| formula | symmetry | system | theory | remark | result |
|---|---|---|---|---|---|
| ordered Zr$_{0.5}$Ti$_{0.5}$CuSi$_2$ | P4mm | - | PET-OMAD-S (machine-learned potential) | without LO-TO splitting | highest zone-center phonon 367 cm-1 |
| HfO2 | Pmn21 | +3.38% shear strain between [100] and [010] | r²SCAN | - | energy relative to the unstrained cell 3.614 meV/atom; shear stress 3.050 GPa |
| N$_2$W | Fd$\bar{3}$m | under biaxial strain of +1.2% in the (001) plane | HSE | - | theoretical band gap 1.29 eV |
| Al$_2$N$_4$SnZn | Pm | - | MACE-MPA-0+D3(BJ) (machine-learned potential) | - | volume 12.1 Å³/atom |